Simulation summary

When CaTaGe3 (space group P6_3/mmc) is calculated with r2SCAN, the unscreened intraband plasma energy is 3.35 eV, the minimum unscreened plasma energy over polarizations is 2.98 eV, the lowest-energy plasmon is 16.08 eV, the α_s (opaque sample) is 48 %, the luminous transmittance of a 10 nm thick film is 24 % and the hyperbolic bandwidth is 0.00 eV. When Gd3GaN (space group Pm-3m) is calculated with r2SCAN, the unscreened intraband plasma energy is 2.90 eV, the lowest-energy plasmon is 13.31 eV, the interband absorption onset energy is 0.42 eV, the α_s (opaque sample) is 52 %, the luminous transmittance of a 10 nm thick film is 21 % and the interband ε_2 averaged over 800–2500 nm is 13. We ran r2SCAN on YNiZn11 (space group C2/m) and found that its unscreened intraband plasma energy is 5.14 eV, its minimum unscreened plasma energy over polarizations is 4.73 eV, its lowest-energy plasmon is 12.60 eV, its −ε_1/ε_2 at 633 nm is 0.16, its α_s (opaque sample) is 33 % and its luminous transmittance of a 10 nm thick film is 20 %. We ran r2SCAN on Pr5Co2B6 (space group R-3m) and found that its unscreened intraband plasma energy is 1.90 eV, its minimum unscreened plasma energy over polarizations is 1.03 eV, its lowest-energy plasmon is 14.75 eV, its α_s (opaque sample) is 46 %, its luminous transmittance of a 10 nm thick film is 15 % and its hyperbolic bandwidth is 0.00 eV. We ran r2SCAN on Ti3CO2 (space group Fddd) and found that its unscreened intraband plasma energy is 3.09 eV, its minimum unscreened plasma energy over polarizations is 2.44 eV, its lowest-energy plasmon is 11.50 eV, its −ε_1/ε_2 at 633 nm is 0.89, its α_s (opaque sample) is 33 % and its luminous transmittance of a 10 nm thick film is 37 %. We ran r2SCAN on Pd3Au2Zn (space group Cmmm) and found that its unscreened intraband plasma energy is 5.79 eV, its minimum unscreened plasma energy over polarizations is 5.65 eV, its −ε_1/ε_2 at 633 nm is 0.46, its α_s (opaque sample) is 36 %, its luminous transmittance of a 10 nm thick film is 27 % and its hyperbolic bandwidth is 0.00 eV. We ran r2SCAN on BaAg6In12 (space group R-3m) and found that its unscreened intraband plasma energy is 4.90 eV, its minimum unscreened plasma energy over polarizations is 4.11 eV, its lowest-energy plasmon is 10.05 eV, its −ε_1/ε_2 at 633 nm is 1.7, its α_s (opaque sample) is 18 % and its luminous transmittance of a 10 nm thick film is 21 %. When LaSiAs3 (space group Pbca) is calculated with r2SCAN, the unscreened intraband plasma energy is 3.88 eV, the minimum unscreened plasma energy over polarizations is 0.67 eV, the lowest-energy plasmon is 16.05 eV, the α_s (opaque sample) is 58 %, the luminous transmittance of a 10 nm thick film is 55 % and the hyperbolic bandwidth is 0.63 eV. When Rh2ZnAl (space group Pmma) is calculated with r2SCAN, the unscreened intraband plasma energy is 5.62 eV, the minimum unscreened plasma energy over polarizations is 5.30 eV, the lowest-energy plasmon is 19.52 eV, the −ε_1/ε_2 at 633 nm is 0.03, the α_s (opaque sample) is 42 % and the luminous transmittance of a 10 nm thick film is 28 %. When CrFeNi2 (space group P4/mmm) is calculated with r2SCAN, the unscreened intraband plasma energy is 3.36 eV, the minimum unscreened plasma energy over polarizations is 3.27 eV, the lowest-energy plasmon is 11.52 eV, the −ε_1/ε_2 at 633 nm is 0.11, the α_s (opaque sample) is 35 % and the luminous transmittance of a 10 nm thick film is 10 %. We ran r2SCAN on Pd4Au3In4 (space group Immm) and found that its unscreened intraband plasma energy is 5.38 eV, its minimum unscreened plasma energy over polarizations is 4.85 eV, its −ε_1/ε_2 at 633 nm is 0.75, its α_s (opaque sample) is 31 %, its luminous transmittance of a 10 nm thick film is 32 % and its hyperbolic bandwidth is 0.00 eV. When SrPt3Al5 (space group Cmcm) is calculated with r2SCAN, the unscreened intraband plasma energy is 4.50 eV, the minimum unscreened plasma energy over polarizations is 2.67 eV, the lowest-energy plasmon is 15.44 eV, the −ε_1/ε_2 at 633 nm is 0.88, the α_s (opaque sample) is 35 % and the luminous transmittance of a 10 nm thick film is 40 %. When LaScZn (space group P4/nmm) is calculated with r2SCAN, the unscreened intraband plasma energy is 2.58 eV, the minimum unscreened plasma energy over polarizations is 2.49 eV, the lowest-energy plasmon is 5.95 eV, the −ε_1/ε_2 at 633 nm is 0.14, the α_s (opaque sample) is 41 % and the luminous transmittance of a 10 nm thick film is 22 %. We ran r2SCAN on TaFeNiIr (space group Pmmm) and found that its unscreened intraband plasma energy is 4.05 eV, its minimum unscreened plasma energy over polarizations is 3.97 eV, its lowest-energy plasmon is 15.97 eV, its α_s (opaque sample) is 41 %, its luminous transmittance of a 10 nm thick film is 9 % and its hyperbolic bandwidth is 0.00 eV. We ran r2SCAN on LaNiRhGa2 (space group P4/nmm) and found that its unscreened intraband plasma energy is 3.72 eV, its minimum unscreened plasma energy over polarizations is 2.82 eV, its lowest-energy plasmon is 12.70 eV, its −ε_1/ε_2 at 633 nm is 0.08, its α_s (opaque sample) is 39 % and its luminous transmittance of a 10 nm thick film is 24 %. We ran r2SCAN on VPd3Pt2 (space group Cmmm) and found that its unscreened intraband plasma energy is 4.57 eV, its minimum unscreened plasma energy over polarizations is 3.61 eV, its −ε_1/ε_2 at 633 nm is 0.30, its α_s (opaque sample) is 30 %, its luminous transmittance of a 10 nm thick film is 13 % and its hyperbolic bandwidth is 0.00 eV. We ran r2SCAN on Ti4Al3 (space group P6/mmm) and found that its unscreened intraband plasma energy is 3.51 eV, its minimum unscreened plasma energy over polarizations is 2.97 eV, its lowest-energy plasmon is 17.09 eV, its −ε_1/ε_2 at 633 nm is 0.20, its α_s (opaque sample) is 39 % and its luminous transmittance of a 10 nm thick film is 23 %. We ran r2SCAN on Y4Mg3Zn (space group P4/mmm) and found that its unscreened intraband plasma energy is 3.08 eV, its lowest-energy plasmon is 11.78 eV, its −ε_1/ε_2 at 633 nm is 0.15, its α_s (opaque sample) is 44 %, its luminous transmittance of a 10 nm thick film is 29 % and its hyperbolic bandwidth is 0.00 eV. We ran r2SCAN on BaLaCu2Ge2 (space group P-3m1) and found that its unscreened intraband plasma energy is 3.23 eV, its minimum unscreened plasma energy over polarizations is 1.04 eV, its lowest-energy plasmon is 11.79 eV, its −ε_1/ε_2 at 633 nm is 0.33, its α_s (opaque sample) is 49 % and its luminous transmittance of a 10 nm thick film is 53 %. We ran r2SCAN on BaNi2In9 (space group P6/mmm) and found that its unscreened intraband plasma energy is 3.99 eV, its minimum unscreened plasma energy over polarizations is 3.91 eV, its lowest-energy plasmon is 11.38 eV, its −ε_1/ε_2 at 633 nm is 0.55, its α_s (opaque sample) is 30 % and its luminous transmittance of a 10 nm thick film is 18 %. When eta-MgZn2 (space group P6_3/mmc) is calculated with r2SCAN, the unscreened intraband plasma energy is 5.34 eV, the lowest-energy plasmon is 12.20 eV, the −ε_1/ε_2 at 633 nm is 0.77, the α_s (opaque sample) is 23 %, the luminous transmittance of a 10 nm thick film is 10 % and the hyperbolic bandwidth is 0.00 eV. When Sr2ZnSn3 (space group Pmm2) is calculated with r2SCAN, the unscreened intraband plasma energy is 3.62 eV, the minimum unscreened plasma energy over polarizations is 2.82 eV, the lowest-energy plasmon is 11.40 eV, the α_s (opaque sample) is 51 %, the luminous transmittance of a 10 nm thick film is 25 % and the hyperbolic bandwidth is 0.00 eV. We ran r2SCAN on CuPdSe (space group C2/m) and found that its unscreened intraband plasma energy is 3.88 eV, its minimum unscreened plasma energy over polarizations is 3.14 eV, its lowest-energy plasmon is 17.15 eV, its α_s (opaque sample) is 49 %, its luminous transmittance of a 10 nm thick film is 36 % and its hyperbolic bandwidth is 0.00 eV. We ran r2SCAN on FeNiPd6 (space group P4/mmm) and found that its unscreened intraband plasma energy is 5.68 eV, its minimum unscreened plasma energy over polarizations is 5.60 eV, its −ε_1/ε_2 at 633 nm is 0.80, its α_s (opaque sample) is 29 %, its luminous transmittance of a 10 nm thick film is 21 % and its hyperbolic bandwidth is 0.00 eV.